DFT results

r2SCAN+SOC predicts that the point defect H_i^{×} in tetragonal Sb2TiV5 in P-4m2, tetragonal (32 atoms per supercell) has a density of states within about 0.4 eV of the Fermi level of 0.894 states/eV per atom.
HSEsol predicts that tetragonal CoRhW2 in I4/mmm, tetragonal has a density of states within about 0.4 eV of the Fermi level of 0.375 states/eV per atom.
DFT (PBEsol) gives the point defect Cr_Nb in monoclinic CeNbO4 (1 out of 4) a density of states within about 0.4 eV of the Fermi level of 1.359 states/eV per atom, a spin polarisation near the Fermi level of 60.07 % and a net spin moment of the cell of 5 μB.
OFR2 gives orthorhombic Al3W in Fmmm, orthorhombic a density of states within about 0.4 eV of the Fermi level of 0.649 states/eV per atom.
r2SCAN meta-GGA predicts that monoclinic Ag4Au5Cu in P2/m, monoclinic has a density of states within about 0.4 eV of the Fermi level of 0.252 states/eV per atom.
PBEsol+SOC gives tetragonal Al3Co3Ir4Pt2 in I4/mmm, tetragonal a density of states within about 0.4 eV of the Fermi level of 0.989 states/eV per atom, a largest spin moment on one atom of 1.582 μB and a largest orbital moment on one atom, in size of 0.097 μB.
DFT (PBEsol) predicts that orthorhombic Co9NbTaTi in Amm2, orthorhombic has a density of states within about 0.4 eV of the Fermi level of 1.184 states/eV per atom.
r2SCAN+rVV10 gives the point defect V_Sc^{×} in tetragonal FeGeSc in P4/nmm, tetragonal (24 atoms per supercell) a density of states within about 0.4 eV of the Fermi level of 0.538 states/eV per atom, a spin polarisation near the Fermi level of -20.38 %, a net spin moment of the cell of 22.87 μB and a largest spin moment on one atom of 2.893 μB.
DFT (PBEsol) gives Na substituting for Ti in NiAs-type TiSe in P63/mmc (1 in 18) a density of states within about 0.4 eV of the Fermi level of 0.681 states/eV per atom.
HSE06 hybrid DFT gives the point defect Zn_Ga in tetragonal GaSbZr4 in P4/mcc, tetragonal (1 out of 4) a density of states within about 0.4 eV of the Fermi level of 0.560 states/eV per atom.
r2SCAN+SOC gives the point defect Mg_In^{×} in tetragonal InMg2Nb in P4/mmm, tetragonal (32 atoms per supercell) a density of states within about 0.4 eV of the Fermi level of 0.382 states/eV per atom.
rVV10 predicts that hexagonal Se2V in P-6m2, hexagonal has a density of states within about 0.4 eV of the Fermi level of 0.446 states/eV per atom, a spin polarisation near the Fermi level of -36.98 % and a largest spin moment on one atom of 0.934 μB.
DFT (PBEsol) predicts that the point defect V_Cu^{×} in tetragonal Al3CuRu in I4mm, tetragonal (25 atoms per supercell) has a density of states within about 0.4 eV of the Fermi level of 0.269 states/eV per atom.
BEEF-vdW gives orthorhombic GeIrTi in Pnma, orthorhombic a density of states within about 0.4 eV of the Fermi level of 0.695 states/eV per atom.
r2SCAN meta-GGA predicts that the point defect Sb_Si (12-fold site) in C49 Si2Ti in Cmcm, orthorhombic (1 out of 36) has a density of states within about 0.4 eV of the Fermi level of 0.288 states/eV per atom.
MGGAC gives the point defect P_C (site 2 of 6) in trigonal C6HfNb7Si2 in P3m1, trigonal (doped with 16.7% phosphorus) a density of states within about 0.4 eV of the Fermi level of 0.394 states/eV per atom.
DFT (PBEsol) predicts that the point defect V_Cu^{×} (9-fold site) in tetragonal AgAlCu2 in P4mm, tetragonal (32 atoms per supercell) has a density of states within about 0.4 eV of the Fermi level of 0.278 states/eV per atom.
r2SCAN meta-GGA gives the point defect Pt_Co in trigonal Al11Co in P-3m1, trigonal (1 out of 4) a density of states within about 0.4 eV of the Fermi level of 0.401 states/eV per atom, a spin polarisation near the Fermi level of -7.85 % and a largest spin moment on one atom of 1.053 μB.
rMS-RPBEl gives the point defect In_Si (site 4 of 7) in trigonal C8MoSi7 in P3m1, trigonal (doped with 14.3% indium) a density of states within about 0.4 eV of the Fermi level of 0.164 states/eV per atom.
BLYP gives hexagonal CoSSeTi3Zr3 in P-6, hexagonal a density of states within about 0.4 eV of the Fermi level of 0.859 states/eV per atom.
DFT-LDA gives the point defect Pb_Ru in tetragonal Al3Ru2 in I4/mmm, tetragonal (1 out of 18) a density of states within about 0.4 eV of the Fermi level of 0.258 states/eV per atom.
r2SCAN+D3(BJ) predicts that the point defect V_S^{×} (site 2 of 5) in trigonal Hf2S10TaZr2 in P-3m1, trigonal (45 atoms per supercell) has a density of states within about 0.4 eV of the Fermi level of 0.184 states/eV per atom.
rVV10 gives a neutral Se vacancy (next to 6 Sc) in ScSbSeTe2 in C2/m (30-atom cell) (remark: doubtful: it relaxed to a cell whose proportions differ from the given one's by over 8%) a density of states within about 0.4 eV of the Fermi level of 0.311 states/eV per atom.
r2SCAN meta-GGA predicts that the point defect Cd_Ga in orthorhombic Al5GaLa2 in Amm2, orthorhombic (1 out of 4) has a density of states within about 0.4 eV of the Fermi level of 0.342 states/eV per atom.
r2SCAN meta-GGA gives Fe3Co4Pt in I4/mmm a density of states within about 0.4 eV of the Fermi level of 0.563 states/eV per atom, a spin polarisation near the Fermi level of -56.86 % and a largest spin moment on one atom of 3.171 μB.
HSE06 hybrid DFT gives the point defect Mg_Sn in orthorhombic Pd2Sn in Pnma, orthorhombic (1 out of 8) a density of states within about 0.4 eV of the Fermi level of 0.240 states/eV per atom.
SG4 gives Sr substituting for Ca (13-fold site) in Ca4In2O in I41/amd (1 in 16) a density of states within about 0.4 eV of the Fermi level of 0.349 states/eV per atom.
r2SCAN meta-GGA predicts that Fe substituting for Co in Nb2CoSi2 in C2/m (1 in 6) has a density of states within about 0.4 eV of the Fermi level of 0.523 states/eV per atom.
HSE06 hybrid DFT predicts that monoclinic Al4AsGa4N7 in Cm, monoclinic has a density of states within about 0.4 eV of the Fermi level of 0.020 states/eV per atom.
GFN1-xTB (tight binding) gives P substituting for Ge (site 4 of 5) in SnGe9 in Cm (1 in 27) a density of states within about 0.4 eV of the Fermi level of 0.197 states/eV per atom.
DFT (PBEsol) gives the point defect Al_Si (next to 6 Sc and 3 Zr) in trigonal ScSiZr in P31m, trigonal (1 out of 18) a density of states within about 0.4 eV of the Fermi level of 1.078 states/eV per atom.
optB88-vdW gives hexagonal S4V3 in P6_3/m, hexagonal a density of states within about 0.4 eV of the Fermi level of 0.593 states/eV per atom.